scalar-relativistic r2SCAN run on isolated neutral Zn–Au diatomic system, lowest-energy state found, separate α and β spatial orbitals finished: expectation value of S² at a separation of 0.35 Å = 3.75, expectation value of S² at a separation of 0.4 Å = 3.75, expectation value of S² at a separation of 0.45 Å = 3.75, expectation value of S² at a separation of 0.5 Å = 0.76, expectation value of S² at a separation of 0.6 Å = 0.76, expectation value of S² at a separation of 0.7 Å = 0.76
scalar-relativistic r2SCAN run on isolated neutral Cu–Sn diatomic system, lowest-energy state found, separate α and β spatial orbitals finished: expectation value of S² at a separation of 2.2 Å = 0.76
scalar-relativistic r2SCAN run on an isolated pair of neutral Al and Sr atoms, lowest electronic state found, spin-unrestricted finished: expectation value of S² at a separation of 0.5 Å = 0.76, expectation value of S² at a separation of 0.6 Å = 0.75, expectation value of S² at a separation of 0.7 Å = 0.75, expectation value of S² at a separation of 0.8 Å = 3.77, expectation value of S² at a separation of 0.9 Å = 3.79, expectation value of S² at a separation of 1 Å = 3.80
scalar-relativistic r2SCAN run on an isolated pair of neutral Y and Tl atoms, lowest electronic state found, spin-unrestricted finished: expectation value of S² at a separation of 0.8 Å = 0.00, expectation value of S² at a separation of 0.9 Å = 0.00, expectation value of S² at a separation of 1 Å = 0.00, expectation value of S² at a separation of 1.1 Å = 0.00, expectation value of S² at a separation of 1.2 Å = 2.01, expectation value of S² at a separation of 1.3 Å = 2.01
scalar-relativistic r2SCAN run on isolated neutral B–Mg diatomic system, lowest-energy state found, separate α and β spatial orbitals finished: expectation value of S² at a separation of 1.3 Å = 3.75, expectation value of S² at a separation of 1.4 Å = 3.76, expectation value of S² at a separation of 1.5 Å = 3.76, expectation value of S² at a separation of 1.6 Å = 3.77, expectation value of S² at a separation of 1.8 Å = 3.78, expectation value of S² at a separation of 2 Å = 1.31
scalar-relativistic r2SCAN run on isolated neutral Si–I diatomic system, lowest-energy state found, separate α and β spatial orbitals finished: expectation value of S² at a separation of 0.6 Å = 0.75, expectation value of S² at a separation of 0.7 Å = 0.77, expectation value of S² at a separation of 0.8 Å = 0.79, expectation value of S² at a separation of 0.9 Å = 0.80, expectation value of S² at a separation of 1 Å = 0.78, expectation value of S² at a separation of 1.1 Å = 0.77
scalar-relativistic r2SCAN run on an isolated pair of neutral As and Sb atoms, lowest electronic state found, spin-unrestricted finished: expectation value of S² at a separation of 2.2 Å = 0.00
scalar-relativistic r2SCAN run on isolated neutral F–Br diatomic system, lowest-energy state found, separate α and β spatial orbitals finished: expectation value of S² at a separation of 1.6 Å = 0.00